We ran PBEsol on HSE06 geometries on Sc substituting for Hf adjacent to C substituting for O in m-HfO₂ (charge +2, spin 1/2, on the O site with 3 Hf at a mean 2.08 Å, about C1 symmetry, nucleus: Hf with 6 O at 2.03 to 2.29 Å and 1 C at 2.44 Å, 2.44 Å from the atom with the most spin) and found that its net spin on the atom (in its Voronoi cell) is 0.057 electrons.
We ran DD-PBE0 on HSE06 geometries on Ti substituting for Zr adjacent to Sc substituting for Zr in baddeleyite (ZrO₂) (charge 0, spin 1/2, about C1 symmetry, nucleus: Sc with 7 O at 2.12 to 2.34 Å, part of the defect, 2.19 Å from the atom with the most spin) (remark: a lower, rearranged state exists) and found that its net spin on the atom (in its Voronoi cell) is -0.008 electrons.